Simulation summary

wurtzite gallium nitride (space group P6₃mc, hexagonal), In_Ga–V_Ga, charge 0, spin 3/2, about Cs symmetry, nucleus: Ga with 4 N at 1.92 to 1.95 Å, 3.88 Å from the atom with the most spin, mean of 2 alike by PBEsol on HSE06 geometries (remark: the isotropic part lacks core polarization) => isotropic ⁶⁹Ga hyperfine coupling a -28.5 MHz, axial ⁶⁹Ga hyperfine coupling b (A∥ = a + 2b) -0.60 MHz
beta-gallium oxide, point defect Be_Ga, charge 0, spin 1/2, on the Ga site with 4 O at a mean 1.84 Å, about Cs symmetry, nucleus: Ga with 6 O at 1.94 to 2.09 Å, 4.19 Å from the atom with the most spin, mean of 2 alike by PBEsol on HSE06 geometries (remark: the isotropic part lacks core polarization) => isotropic ⁶⁹Ga hyperfine coupling a -8.25 MHz, axial ⁶⁹Ga hyperfine coupling b (A∥ = a + 2b) 0.20 MHz